SrYCuS3 [Cmcm] / r²SCAN (remark: elastically unstable) / elastic constant (C44): -1.8 GPa / elastic constant (C55): 38.2 GPa / elastic constant (C66): 46.1 GPa
LuNiPb [P-62m] / r²SCAN / volume: 19.8 Å³/atom
SrY2Ga2 [P4/mbm] / r²SCAN / formation energy: -0.44 eV/atom
Pu2Br8F [C2/m] / r2SCAN+rVV10 / volume: 35.6 Å³/atom
TiNbAs [Pnma] / r²SCAN / formation energy: -0.81 eV/atom
SrZn3Al4 [P4/mmm] / r²SCAN / plasma frequency: 5.57 eV / rms Fermi velocity: 9.36 ×10⁵ m/s / resistivity times mean free path: 15.7 ×10⁻¹⁶ Ω m² / lowest plasma frequency: 3.37 eV / highest plasma frequency: 6.39 eV / resistivity times mean free path along best axis: 12.1 ×10⁻¹⁶ Ω m²
Rb2BaSrBr6 [P2_1/c] / r2SCAN+rVV10 / quadrupole coupling size (Ba): 8.15 MHz / highest NQR line (Ba): 4.55 MHz / field gradient Vzz (Sr): 0.89 ×10²¹ V/m² / field gradient's asymmetry (Sr): 0.43 / quadrupole coupling size (Sr): 6.53 MHz / highest NQR line (Sr): 1.07 MHz
TlCr5S8 [C2/m] / HSE06 / calculated least direct gap: 2.22 eV / calculated band gap with spin-orbit coupling: 1.76 eV
Ni5Ir4 [I4/mmm] / r²SCAN / shear modulus: 134 GPa / Young's modulus: 347 GPa / Poisson ratio: 0.29 / density: 15.9 g/cm³ / hydrostatic bulk modulus: 274 GPa / universal anisotropy index: 0.42
La2Au3 [R-3m] / r²SCAN / mean Bader basin volume (La): 23.3 Å³ / mean Bader basin volume (Au): 29.1 Å³
RbScSnCl6 [P312] / r2SCAN+rVV10 / volume: 31.8 Å³/atom
HfCrGa2 [Pnma] / r²SCAN / electrons per atom (filled shells, Hf 5d): 3.1 / band centre from the Fermi level (filled shells, Hf 5d): -2.16 eV / electrons per atom (filled shells, Cr 3d): 5.1 / band centre from the Fermi level (filled shells, Cr 3d): -2.07 eV / electrons per atom (filled shells, Ga 4s): 1.1 / band centre from the Fermi level (filled shells, Ga 4s): -6.70 eV
Pb2HgS2I2 [C2/m] / r2SCAN+rVV10 / volume: 31.9 Å³/atom
CsTc2F11 [Ibam] / r²SCAN / mean Bader charge (Cs): 0.97 e / mean Bader charge (Tc): 2.72 e / mean Bader charge (F): -0.58 e
ScZr3Sn [P-1] / r²SCAN / electrons per atom (filled shells, Sc 3d): 1.8 / band centre from the Fermi level (filled shells, Sc 3d): -1.24 eV / electrons per atom (filled shells, Zr 4d): 3.1 / band centre from the Fermi level (filled shells, Zr 4d): -1.44 eV / electrons per atom (filled shells, Sn 5s): 1.3 / band centre from the Fermi level (filled shells, Sn 5s): -8.02 eV
orthorhombic Mn2B / r²SCAN / magnetic moment: 0.00 μB/atom